Computed values

When a free-standing (010) film of 6 cation layers cut from polar orthorhombic (Pca21) Hf0.5Zr0.5O2 (polar axis c, Hf and Zr in alternate planes, with 1 HF taken up on each face per 27 Å² cell) is calculated with r2SCAN+rVV10 (remark: not checked against measurements; the bare film is only metastable; sensitive to the arrangement of H), the ionisation energy change ΔIE from the bare film (bulk band-edge reference, two-face average) is 0.43 eV.
We ran r2SCAN+rVV10 on a freestanding HfO2 membrane with (001) faces and 6 cation layers, derived from the tetragonal P42/nmc polymorph (hkl in the 3.6 × 3.6 × 5.2 Å cell setting, NH-for-O substitution at 2 per 25 Å² on each face) (remark: not checked against measurements; the bare film is only metastable; it may have no barrier to the lower form; sensitive to the arrangement of H; only metastable) and found that its ionisation energy change ΔIE from the bare film (bulk band-edge reference, two-face average) is -1.86 eV.
When a freestanding ZrO2 membrane with (110) faces and 6 cation layers, derived from the tetragonal P42/nmc polymorph (indexing cell 3.6 Å × 3.6 Å × 5.2 Å, HCl uptake of 1 per 26 Å² per side) is calculated with one-shot HSE06 on r2SCAN+rVV10 orbitals and geometries (remark: not checked against measurements; the bare film is only metastable; it may have no barrier to the lower form; sensitive to the arrangement of H; only metastable), the ionisation energy change ΔIE from the bare film (bulk band-edge reference, two-face average) is -0.25 eV.